First-principles data

PBEsol predicts that In<sub>2</sub>Al (No. 123) has an electronic DOS in a window of about ±0.2 eV centered on the Fermi energy of 0.437 states/eV per atom, a free-carrier plasma energy averaged over all directions of 9.302 eV, an in-plane Drude plasma frequency of 9.159 eV, a bare c-axis plasma frequency ω<sub>p</sub>,c of 9.582 eV, a direction-averaged ρλ of 7.894 10⁻¹⁶ Ω m² and an in-plane ρ<sub>0</sub> × λ (⊥ c) of 8.117 10⁻¹⁶ Ω m².